First-principles data

Calculations on the aqueous equilibrium [Ge(OH)6]²⁻ + C2H4O3 ⇌ [Ge(C2H2O3)(OH)4]²⁻ + 2 H2O (ligand, in any protonation state: glycolate) with PBE0-D3(BJ)/SMD//B3LYP-D4 with 12 explicit outer waters (remark: not checked against measurements, and ωB97M-V/SMD's mean absolute error on binding constants is 2.5 log units) yield a log10 equilibrium constant (25 °C) of 11.6.

With PBE0-D3(BJ)/SMD//B3LYP-D4 with 12 explicit outer waters, we obtain for the aqueous conversion of [Hf(OH)4(H2O)2] and C9H7NO into [Hf(C9H6NO)(OH)3(H2O)] with elimination of 2 H2O (ligand, in any protonation state: 8-hydroxyquinolinate) (remark: not checked against measurements, and ωB97M-V/SMD's mean absolute error on binding constants is 2.5 log units) a log10 equilibrium constant (25 °C) of 9.5.